DFT results

compound & space group & system & theory & remark & result \\
\hline
AuCuSn2 & Pnnm & - & PBE+D3(BJ) & - & D(E) averaged from about 0.2 eV below to about 0.2 eV above E$_F$ 0.324 states/eV per atom \\
RuRh & R$\bar{3}$m & - & PBEsol & - & D(E) averaged from about 0.2 eV below to about 0.2 eV above E$_F$ 0.978 states/eV per atom; Fermi velocity averaged over the Fermi surface 6.276 10⁵ m/s \\
MnP-type CrP (010) surface & - & 6.0 Å film & PBEsol & doubtful & D(E) averaged from about 0.2 eV below to about 0.2 eV above E$_F$ 0.987 states/eV per atom \\
rhombohedral Sb (0001) surface & R$\bar{3}$m & 7.4 Å film & PBE+D3(BJ) & doubtful & D(E) averaged from about 0.2 eV below to about 0.2 eV above E$_F$ 0.094 states/eV per atom \\
SrLa & P-6m2 & - & optB88-vdW & - & D(E) averaged from about 0.2 eV below to about 0.2 eV above E$_F$ 1.647 states/eV per atom; Fermi velocity averaged over the Fermi surface 2.338 10⁵ m/s \\
trigonal IrTe$_2$ (10$\bar{1}$0) surface & - & 10.2 Å film & optB88-vdW & - & D(E) averaged from about 0.2 eV below to about 0.2 eV above E$_F$ 0.583 states/eV per atom \\
VTaC$_2$ (10$\bar{1}$0) surface & R$\bar{3}$m & 5.2 Å film & PBE & - & D(E) averaged from about 0.2 eV below to about 0.2 eV above E$_F$ 0.490 states/eV per atom \\
LiMg$_2$Ag (110) surface & Fm$\bar{3}$m & 9.4 Å film & r2SCAN+rVV10 & - & D(E) averaged from about 0.2 eV below to about 0.2 eV above E$_F$ 0.403 states/eV per atom \\
4H-Cu & P6$_3$/mmc & - & rSCAN & - & D(E) averaged from about 0.2 eV below to about 0.2 eV above E$_F$ 0.297 states/eV per atom; Fermi velocity averaged over the Fermi surface 10.30 10⁵ m/s \\
C54-TiSi$_2$ (001) surface & - & 10.7 Å film & PBEsol & - & D(E) averaged from about 0.2 eV below to about 0.2 eV above E$_F$ 0.589 states/eV per atom \\
WP2 & Cmc21 & (010) surface, 5.6 Å film & PBE & - & D(E) averaged from about 0.2 eV below to about 0.2 eV above E$_F$ 0.779 states/eV per atom \\
TaSe$_2$ & P6$_3$/mmc & - & optB88-vdW & - & D(E) averaged from about 0.2 eV below to about 0.2 eV above E$_F$ 0.823 states/eV per atom \\
ordered Ta$_{0.5}$Nb$_{0.5}$N & P$\bar{6}$m2 & - & LDA & - & D(E) averaged from about 0.2 eV below to about 0.2 eV above E$_F$ 0.193 states/eV per atom; Fermi velocity averaged over the Fermi surface 4.625 10⁵ m/s \\
Ni$_3$Cd$_2$Sn$_2$ (001) surface & C2/m & 14.7 Å film & r2SCAN & - & D(E) averaged from about 0.2 eV below to about 0.2 eV above E$_F$ 0.646 states/eV per atom \\
rock-salt InN (001) surface & - & 9.3 Å film & revPBE & doubtful & D(E) averaged from about 0.2 eV below to about 0.2 eV above E$_F$ 0.055 states/eV per atom \\
TiAl$_2$ (001) surface & I4$_1$/amd & 6.0 Å film & revPBE & - & D(E) averaged from about 0.2 eV below to about 0.2 eV above E$_F$ 0.409 states/eV per atom \\